r2SCAN run on monoclinic Ca2Pt6P in C2/m finished: ωp = 4.10 eV, root-mean-square Fermi velocity = 5.33 ×10⁵ m/s, figure of merit ρ0λ = 16.3 ×10⁻¹⁶ Ω m², minimum plasma energy ħω_p = 3.55 eV, maximum plasma frequency = 4.85 eV, ρλ product along the best axis = 11.7 ×10⁻¹⁶ Ω m²